Simulation summary

With PET-OMat-S (machine-learned potential), we obtain for Ti$_2$Cu$_2$Si$_2$AsP (P4mm, no. 99) an elastic tensor component C$_{44}$ of 71.71 GPa, a Poisson's ratio (Voigt–Reuss–Hill average) of 0.265, an aggregate compressional wave velocity V$_P$ of 6.193 km s⁻¹, a v$_t$ (polycrystal) of 3.502 km s⁻¹ and a Debye temperature from elastic wave velocities of 478.5 K.

Calculations on the Os-Al compound Os$_3$Al (Fm$\bar{3}$m, no. 225) with revTPSS yield a volume per atom of 14.0 Å³/atom.

Calculations on Si$_5$C$_3$SnGe (Cm, no. 8) with SevenNet-l3i5 (machine-learned potential) (remark: doubtful: the cell and its end members may not have kept one structure) yield an excess enthalpy over a mechanical mixture of Imm2 Si$_5$C$_3$Ge$_2$ and Imm2 Si$_5$C$_3$Sn$_2$ of 12.78 meV per atom.

Calculations on ScTiInAl (I4/mmm) with DFT (LDA) (remark: doubtful: it includes the strain energy of another functional's geometry) yield a formation energy per atom of -0.35 eV atom⁻¹.

With r²SCAN+rVV10, we obtain for Sr$_2$CaGeO (P4/mmm, no. 123) (remark: doubtful: the cell and its end members may not have kept one structure) an excess enthalpy over a mechanical mixture of Pm$\bar{3}$m Ca$_3$GeO and Pm$\bar{3}$m Sr$_3$GeO of 22.88 meV per atom.

Calculations on CdSnSeTe (P3m1, no. 156) with optB88-vdW (remark: doubtful: it includes the strain energy of another functional's geometry) yield a formation energy per atom of -0.28 eV atom⁻¹.

Calculations on the Ta-Ru-Bi compound TaRuBi (F$\bar{4}$3m, no. 216) with DFT-PBEsol yield a volume per atom of 20.2 Å³/atom.

With DFT-HSE06, we obtain for MgZnSi2Sb3P (P1) a lowest zone-center optical phonon frequency (negative if imaginary) of 62.12 1/cm.

Calculations on Cu$_2$OSe (I$\bar{4}$2d, no. 122) with DFT-r2SCAN yield a crystal density of 6.152 g/cm3, an average nearest-neighbor distance of 2.049 Å, an a-axis length of 4.870 Å, a c lattice constant of 10.11 Å and an average Cu-site bond length (2 nearest neighbors) of 1.939 Å.

With LDA (VWN), we obtain for ZnAt2 (P-3m1) a hole effective mass (harmonic mean over directions) of 0.452 m_0.

Calculations on the lanthanum cobalt gallium boride LaCo$_2$Ga$_2$B (P4/mmm, no. 123) with DFT-PBEsol yield a formation energy per atom of -0.48 eV atom⁻¹.

With DFT-HSE06, we obtain for the Co-Ni compound CoNi (R$\bar{3}$m, no. 166) a volume per atom of 11.8 Å³/atom.

With DFT-PBEsol, we obtain for calcium titanate (R$\bar{3}$, no. 148) a calculated energy band gap of 3.72 eV. Measurements on CaTiO3 (Pnma) find a band gap of 3.62 eV.

Calculations on LaPd$_2$B$_2$C (I4/mmm, no. 139) with DFT-r2SCAN yield a volume per atom of 13.5 Å³/atom.

With SCAN, we obtain for the Ta-Au compound TaAu (P4/nmm, no. 129) (4 + 4 superlattice) a density of states N(E) averaged over approximately E$_F$ ± 0.4 eV of 0.556 states/eV per atom.

With MN12-L, we obtain for K2Li2SeTe (P4mm) a calculated energy band gap of 2.47 eV.